DFT results

gas-phase dissociative electron attachment e⁻ + SiMe2(NHMe) → SiMe(NHMe) + CH3⁻
functional: ωB97M-V//ωB97X-D3(BJ)
remark: not checked against measurements
thermochemical threshold Eth(0 K): 1.85 eV

the gas-phase ion-pair formation e⁻ + GeH3(NEtMe) → GeH2(NEtMe)⁺ + H⁻ + e⁻
functional: PBE0-D3(BJ)//ωB97X-D3(BJ)
remark: not checked against measurements
thermochemical threshold Eth(0 K): 9.02 eV

electron-impact fragmentation of Ru(O)H gas into the cation RuO⁺ and the atomic anion H⁻
functional: B2GP-PLYP-D3(BJ)//ωB97X-D3(BJ)
remark: not checked against measurements; a ground state's spin is unsure
thermochemical threshold Eth(0 K): 10.61 eV

gas-phase dissociative ionization e⁻ + Te(SiMe3)F → TeF + SiMe3⁺ + 2 e⁻
functional: r2SCAN-D4//ωB97X-D3(BJ)
remark: not checked against measurements
thermochemical threshold Eth(0 K): 9.01 eV

the gas-phase ion-pair formation e⁻ + IrCp(PMe3) → Ir(PMe3)⁺ + Cp⁻ + e⁻
functional: PBE0-D3(BJ)//ωB97X-D3(BJ)
remark: not checked against measurements
thermochemical threshold Eth(0 K): 7.98 eV

gas-phase dissociative electron attachment e⁻ + TiCpCl3 → TiCl3 + Cp⁻
functional: r2SCAN-D4//ωB97X-D3(BJ)
remark: not checked against measurements
thermochemical threshold Eth(0 K): 1.52 eV

gas-phase dissociative ionization e⁻ + SnMe3(NCO) → SnMe3⁺ + NCO + 2 e⁻
functional: PBE0-D3(BJ)//ωB97X-D3(BJ)
remark: not checked against measurements
thermochemical threshold Eth(0 K): 10.43 eV

dissociative electron attachment to gas-phase CFCl2Br yielding Br⁻ and CFCl2
functional: r2SCAN-D4//ωB97X-D3(BJ)
remark: not checked against measurements
thermochemical threshold Eth(0 K): -0.94 eV

OH⁺ + SnCl2(OH) + 2e⁻ fragmentation channel of gas-phase SnCl2(OH)2 under electron impact
functional: r2SCAN-D4//ωB97X-D3(BJ)
remark: not checked against measurements
thermochemical threshold Eth(0 K): 16.47 eV

the gas-phase dissociative ionization e⁻ + MeCp → C6H6 (SMILES CC1=CC=C[C]1) + H⁺ + 2 e⁻, parent molecule: methylcyclopentadienyl radical
functional: CCSD(T)//ωB97X-D3(BJ)
remark: not checked against measurements
thermochemical threshold Eth(0 K): 18.46 eV

the gas-phase ion-pair formation e⁻ + AlBrI → AlI⁺ + Br⁻ + e⁻
functional: PBE0-D3(BJ)//ωB97X-D3(BJ)
remark: not checked against measurements
thermochemical threshold Eth(0 K): 7.93 eV

e + GaO2 → O + GaO+ + 2e (dissociative ionization, gas phase)
functional: B2GP-PLYP-D3(BJ)//ωB97X-D3(BJ)
remark: not checked against measurements
thermochemical threshold Eth(0 K): 13.01 eV

gas-phase dissociative ionization e⁻ + InH2Et → InH2⁺ + C2H5 + 2 e⁻
functional: B2GP-PLYP-D3(BJ)//ωB97X-D3(BJ)
remark: not checked against measurements
thermochemical threshold Eth(0 K): 9.12 eV

dissociative electron capture by MoF to give Mo + F⁻ in the gas phase
functional: B2GP-PLYP-D3(BJ)//ωB97X-D3(BJ)
remark: not checked against measurements
thermochemical threshold Eth(0 K): 1.48 eV

the gas-phase dissociative electron attachment e⁻ + TeCl(NH2) → Te(NH2)⁻ + Cl
functional: PBE0-D3(BJ)//ωB97X-D3(BJ)
remark: not checked against measurements
thermochemical threshold Eth(0 K): 1.28 eV

electron-attachment-induced fragmentation of vapor-phase MoCl6 into MoCl5⁻ and neutral Cl
functional: B2GP-PLYP-D3(BJ)//ωB97X-D3(BJ)
remark: not checked against measurements
thermochemical threshold Eth(0 K): -2.38 eV